First-principles data

The Ni interstitial in zinc(II) oxide (charge state +2, 2 unpaired electrons, free-carrier scattering neglected, defect concentration 1 × 10²⁰ cm⁻³) was studied in r²SCAN + T-matrix and Boltzmann transport (remark: this method missed its lab check on dopants that give free carriers; the defect's scattering is probably a little low; leaves out scattering by the defect's spin or reorientation; the longest shear waves are probably too slow), where its average inverse phonon lifetime due to defects at 0.5 THz equals 0.058 ns⁻¹ and its average inverse phonon lifetime due to defects at 1 THz equals 0.95 ns⁻¹. Within PBEsol (partly with r²SCAN force constants) + T-matrix and Boltzmann transport, Fe replacing Ga in IGZO (R3m, #160) (ordered model, q = +1, spin moment 4 μB, without phonon-carrier scattering, n_def = 1×10²⁰ cm⁻³) (remark: the same calculation in r2SCAN missed its lab check on dopants that give free carriers; the defect's scattering is probably a little low; leaves out scattering by the defect's spin or reorientation; the change in the bonds probably reaches beyond the atoms calculated; the real, disordered material conducts heat much less well) is found to have an average inverse phonon lifetime due to defects at 1 THz of 0.068 ns⁻¹ and an average inverse phonon lifetime due to defects at 1.5 THz of 0.32 ns⁻¹.